First-principles data

optB88-vdW//rev-vdW-DF2 predicts that atomic I adsorbed on Ru(0001) precovered with 1.3 cod per nm² (1.59 nm² cell, cod: 1,5-cyclooctadiene) (remark: the same calculation in rev-vdW-DF2 missed its lab check on clean surfaces) has an energy of adsorption (negative = exothermic) of -3.59 eV.